Q: What does HSE06 hybrid DFT give for V_{N}^{0} (next to 3 Al and 1 Sc) in monoclinic ordered Sc0.25Ga0.125Al0.625N in Cm (32-atom simulation cell)?
A: The calculated largest energy gap near the Fermi level is 1.246 eV, the calculated HOMO-LUMO gap is 0.000 eV, the total magnetic moment per cell is 1 μB and the maximum atom-resolved spin moment is 0.195 μB.

Q: What does rVV10 give for monoclinic TeAsI in C2/m?
A: The calculated largest energy gap near the Fermi level is 0.508 eV and the calculated HOMO-LUMO gap is 0.508 eV.

Task: estimate the r2SCAN meta-GGA result for V_{Zn}^{0} in orthorhombic ordered Hg0.75Zn0.25S0.5Se0.5 in Pmm2 (32-atom simulation cell).
Answer: calculated largest energy gap near the Fermi level 0.287 eV and calculated HOMO-LUMO gap 0.000 eV

Task: estimate the DFT (PBEsol) result for trigonal barium calcium phosphide (BaCa2P2) in P-3m1.
Answer: calculated largest energy gap near the Fermi level 1.391 eV and calculated HOMO-LUMO gap 1.391 eV

Task: estimate the HSE06 hybrid DFT result for Cr substituting for Bi in rhombohedral BiAlO3 in R3c (1 in 8).
Answer: calculated largest energy gap near the Fermi level 3.804 eV, calculated HOMO-LUMO gap 3.804 eV, total magnetic moment per cell 3 μB and maximum atom-resolved spin moment 2.948 μB

Task: estimate the r2SCAN meta-GGA result for a neutral Y vacancy (site 1 of 2) in Y2VAsO8 in I-4m2 (36-atom cell).
Answer: calculated largest energy gap near the Fermi level 2.967 eV and calculated HOMO-LUMO gap 0.000 eV

Q: What does DD-RSH-CAM give for trigonal ordered Mg0.5Zn0.5S0.625Se0.375 in P3m1?
A: The calculated largest energy gap near the Fermi level is 3.727 eV and the calculated HOMO-LUMO gap is 3.727 eV.

Task: estimate the r2SCAN meta-GGA result for triclinic scandium bismuth sulfide (ScBiS2) in P1.
Answer: calculated largest energy gap near the Fermi level 0.528 eV and calculated HOMO-LUMO gap 0.528 eV

Q: What does DFT (PBEsol) give for As_{Se} (next to 1 Mg and 3 Zn) in trigonal magnesium cadmium zinc selenide (Mg3Cd2ZnSe6) in P3m1 (sublattice concentration 1/24) (remark: doubtful: the cell isn't fully relaxed)?
A: The calculated largest energy gap near the Fermi level is 1.123 eV and the calculated HOMO-LUMO gap is 0.000 eV.

Q: What does HSE06 hybrid DFT give for Ga_{Cd} (site 1 of 2) in monoclinic ordered Mg0.4Cd0.4Zn0.2S in Cm (16.7% Ga doping)?
A: The calculated largest energy gap near the Fermi level is 2.761 eV and the calculated HOMO-LUMO gap is 0.000 eV.

Q: What does HSE06 hybrid DFT give for V_{N}^{0} (site 4 of 5) in monoclinic Ga8N7P in Cm (32-atom simulation cell)?
A: The calculated largest energy gap near the Fermi level is 1.254 eV and the calculated HOMO-LUMO gap is 0.000 eV.

Q: What does CAM-B3LYP give for CdHg3Zn3Te7 in R3m?
A: The calculated largest energy gap near the Fermi level is 2.950 eV and the calculated HOMO-LUMO gap is 2.950 eV.